DFT results

formula, space group, case, theory, remark, result
the reaction CH3CCHCCH3* → CH3CCHCCH2* + H* on Al-terminated θ-CuAl2(001) precovered with 10.9 O per nm², -, 1.46 nm² cell, rev-vdW-DF2, "this method missed its lab check on clean surfaces' barriers; the layer has a lower arrangement that the search missed; the barrier may be too high, as the path starts above the reactants' lowest state; the surface itself rearranges; the layer rearranges into a higher form than its reference, and a lower one may exist; may include a further rebuilding of the surface", "energy of the transition state less that on the clean surface, both relative to the gas 1.40 eV"
"molecular O2 trapped interstitially in an amorphous In/Ga/Zn oxide, In:Ga:Zn = 1:1:2", -, "adjacent to a void, where the 0 charge state is a spin-triplet O2 molecule with one O coordinated to no cation and the other to Zn at 2.46 Å, Fermi energy at the conduction band edge, with respect to gaseous O2", HISS, "a learned potential made the glass; not checked against measurements, and a related check on crystals missed; without dispersion; one site in one model", formation energy (charge 0) 0.66 eV; formation energy (charge -1) -0.17 eV; formation energy (charge -2) -0.84 eV
a Si vacancy near the interface of SiO2 on the polar faces of 4H-SiC, -, "5.8 Å into the 4H-SiC from interface 1, the Si face, (0001), of 4H-SiC against SiO2, at a site bonded to 4 C", HSE, one site in one model; this method missed its lab check, isotropic C-13 hyperfine coupling of the atom with the most spin (charge state -1) 121.7 MHz
"TiN(111), with a full layer of O in the places of the next N, after adsorbing 19.4 F per nm²", -, simulation cell with a 0.93 nm² cross-section parallel to the surface, r2SCAN+rVV10, "a rebuilt layer, which a real surface needn't reach", work function 7.29 eV; change in work function from the unmodified surface 1.66 eV
bare Si(100) p(2×2) surface with tilted dimers, -, "C atom (bonded to 3 H and N; one of 2 alike) of intact adsorbed HNMe2, surface coverage 0.85 nm⁻²", r2SCAN on r2SCAN+rVV10 geometries, -, "Bader charge of C (ground state) 0.33 e; Bader charge of C (with the core hole, counting its charge) -0.81 e; adsorbate's gain of Bader electrons with the core hole (which overstates the charge transfer) 0.23; range of the initial-state C 1s shifts over the like atoms (highest less lowest) 0.05 eV"
Ni_6 cluster on monolayer MoS2, -, "minimum-energy configuration found, non-reacted with the surface", HSE06+D3(BJ)//r2SCAN+rVV10, the same calculation in r2SCAN+rVV10 missed its lab check, binding energy per atom against free atoms (positive if bound) 2.54 eV; energy to split into adsorbed clusters of 4 and 2 atoms 0.37 eV
cubic InP, "F-43m, #216", "Si interstitial, +2 charge state, 1 × 10²⁰ defects per cm³, excluding phonon scattering by free carriers", r2SCAN + T-matrix and Boltzmann transport, this method missed its lab check on dopants that give free carriers; the defect's scattering is probably a little low, lattice thermal conductivity at 300 K (free paths limited by boundaries to 20 nm) 3.31 W/(m K); lattice thermal conductivity at 300 K (free paths limited by boundaries to 100 nm) 6.72 W/(m K); lattice thermal conductivity at 300 K (free paths limited by boundaries to 1000 nm) 14.3 W/(m K)
aqueous oxidation of the Ge-Si bond of GeH2(SiH3)-SiH3 (a cluster model of SiGe) by peracetic acid with HF, -, "extra explicit H2O: 3, etchant: 1 M and preassociated, oxidation: single-step", ωB97M-V/C-PCM//B3LYP-D4, this method missed its lab check; ωB97M-V's barriers for Ge and SiGe are far above those from measured etch rates, "Gibbs energy barrier at 25 °C (largest rise from the reactants or any minimum reached first) 117.7 kJ/mol; log10 of the Eyring rate per bond in s⁻¹ (25 °C, 1 mol/L of preassociated etchant) -7.8"